{"compound": "Ni₂Co₂SiGe", "space_group": "#156", "method": "MS2", "calculated band gap [eV]": 0.00}
{"compound": "4H-silicon", "method": "B3LYP", "calculated band gap [eV]": 2.04, "experimental value": "Si (Fd-3m): band gap 1.17 eV (indirect)"}